First-principles data

r²SCAN predicts that Ba3Ni3Ga8 intermetallic (space group Immm, #71) has a worst-axis ρ_0λ of 32.7 ×10⁻¹⁶ Ω m².
r²SCAN gives Fe3RhPd2 intermetallic (space group Cmmm, #65) an ε_2 at 3 eV excluding the intraband (Drude) term of 16 and an ε_2 at 5 eV excluding the intraband (Drude) term of 6.4.